First-principles data

Formula & Space group & Case & Method & Remark & Surface energy [J/m²] \\
\hline
SrCaI4(210) surface & P2_12_12_1 & - & r2SCAN+rVV10 & - & 0.29 \\
AgCu2VTe4(112) surface & P-42m & - & r2SCAN meta-GGA & may be polar & 0.49 \\
Pd3B2(01-12) surface & R-3c & - & r2SCAN meta-GGA & - & 1.33 \\
BaYScTe4(100) surface & Pnma & - & r2SCAN meta-GGA & - & 0.40 \\
NdNiGe3(101) surface & I4mm & no spin & r2SCAN meta-GGA & - & 1.02 \\
AlTaO4 & Pbcn & (001) surface & r2SCAN meta-GGA & - & 1.36 \\
Ca2IrSi3(11-21) surface & P6/mmm & - & r2SCAN meta-GGA & - & 1.14 \\
CaRh2Zn3(30-31) surface & P6/mmm & - & GGA-PBEsol & - & 1.40 \\
Ag2S3 & Fdd2 & (010) surface & r2SCAN+rVV10 & - & 0.33 \\
Ca3TbAu2As4(10-17) surface & R-3m & - & r2SCAN meta-GGA & - & 0.76 \\
YPd2(111) surface & Fd-3m & - & r2SCAN meta-GGA & - & 1.42 \\
beryllium sulfide (BeS) & Pc & (100) surface plane & r2SCAN meta-GGA & - & 0.71 \\
TiNiRh2(111) surface & P4_2/mmc & no spin & r2SCAN meta-GGA & - & 2.58 \\
BaTiN2 & P4/nmm & (001) surface & r2SCAN meta-GGA & - & 0.41 \\
Cd2Be3Se4S & P1 & (110) surface & r2SCAN+rVV10 & - & 0.55 \\
Ca4Y2WO8F4(111) surface & P-1 & - & r2SCAN+rVV10 & - & 0.82 \\
Cd15PbGe8Si8P32(110) surface & P2 & - & r2SCAN meta-GGA & - & 0.72 \\
Sc5Hf2Ta3Os10 & I4/mmm & (116) surface & r2SCAN meta-GGA & - & 3.08 \\
Li3Ir(0001) surface & P-6m2 & - & r2SCAN+rVV10 & - & 0.64 \\
Mo3N5(023) surface & Cmcm & - & r2SCAN+rVV10 & - & 1.01 \\
Nb10ZnAl4 & P2/m & (011) surface & r2SCAN meta-GGA & - & 2.33 \\
Cu2CdGe3S8(01-15) surface & R-3m & - & r2SCAN meta-GGA & may be polar & 0.32 \\
Ir2Te3Se3(101) surface & P2_1 & - & r2SCAN+rVV10 & may be polar & 0.80 \\
Sc4O3N2 & Cmcm & (001) surface & r2SCAN meta-GGA & may be polar & 1.49 \\
NiPdCuIn(010) surface & Pmmm & no spin & r2SCAN meta-GGA & - & 1.49 \\
monoclinic yttrium oxytungstate(102) surface & - & - & r2SCAN meta-GGA & - & 1.18 \\
NbMoO4 & Pbcn & (111) surface & r2SCAN meta-GGA & - & 1.21 \\
Sc2Os3Al(10-11) surface & P6_3/mmc & - & r2SCAN meta-GGA & - & 2.23 \\
Mg4Hf2C(0001) surface & P-3m1 & - & r2SCAN meta-GGA & - & 0.80 \\
InSnF7(001) surface & P2_1 & - & r2SCAN+rVV10 & - & 0.29 \\
TiWC2(02-21) surface & R3m & - & r2SCAN meta-GGA & - & 3.35 \\
NiAs2O4 & P42/mbc & (210) surface & r2SCAN+U+rVV10 & - & 0.70 \\